DFT results

Q: What does r2SCAN+rVV10 give for TlCaSeCl (space group R3m, No. 160)?
A: The single-layer strain on separation from the parent crystal is -0.3 %, the center-to-center distance between adjacent layers in the bulk is 7.84 Å and the min. interlayer contact length is 3.72 Å.

Task: estimate the r2SCAN meta-GGA result for TmFe2Si2(001) surface (space group I4/mmm, No. 139) (terminated by half a plane of Tm over Si).
Answer: outward relaxation of surface Tm atoms relative to the slab center -0.29 Å

Task: estimate the r2SCAN with HSE06 band edges result for a Mg antisite on the Ti site (MgTi) in Mg2Ti3O8 (space group P6_3mc, No. 186) (remark: further charges may be stable).
Answer: no. of unpaired electrons for defect charge 0 2, no. of unpaired electrons for defect charge -1 1 and no. of unpaired electrons for defect charge -2 0.00

Q: What does r2SCAN+rVV10 give for Ag3F4 (space group R-3m)?
A: The volume is 14.3 Å³/atom.